Li6OCl4 (space group R-3c)
functional: DFT-r2SCAN
m$_{e}$* in the ab plane: 0.58 mₑ
electron effective mass along c: 0.42 mₑ

triclinic C$_{11}$H$_{13}$BrN$_{2}$O$_{2}$S$_{2}$ (space group No. 2)
functional: r²SCAN+rVV10
effective electron mass along a direction 9° from [010]: 2.7 mₑ
effective mass of electrons at an angle of 22° to the crystallographic a axis: 2.9 mₑ
electron effective mass at 19° from the normal to the ab plane: 11 mₑ

tetragonal Ag$_{2}$InAsTe$_{4}$ (space group No. 82)
functional: r²SCAN+rVV10
m$_{e}$* in the ab plane: 0.42 mₑ
electron effective mass along c: 0.30 mₑ

Cs3H8KZn2 (space group P-3m1)
functional: DFT-r2SCAN
m$_{e}$* in the ab plane: 0.56 mₑ
electron effective mass along c: 0.48 mₑ

orthorhombic K$_{2}$PdSb$_{2}$ (space group No. 63)
functional: r²SCAN+rVV10
effective mass of electrons along the crystallographic a axis: 0.22 mₑ
electron effective mass along c: 1.7 mₑ
effective mass of electrons along the crystallographic b axis: 3.8 mₑ

monoclinic SeS (space group No. 5)
functional: r²SCAN+rVV10
electron effective mass along a direction 5° from [001]: 0.47 mₑ
effective mass of electrons along the crystallographic b axis: 1.1 mₑ
electron mass in a direction 5° away from the perpendicular to the b–c plane: 2.1 mₑ

C10H10Cl2CuN2 (space group P21/c)
functional: r²SCAN+rVV10
electron effective mass along c: 11 mₑ
effective mass of electrons along the crystallographic b axis: 40 mₑ

TlFe3(CO3)4 (space group C2)
functional: r²SCAN+U
effective mass of electrons along the crystallographic b axis: 3.6 mₑ
effective mass of electrons along the crystallographic a axis: 8.6 mₑ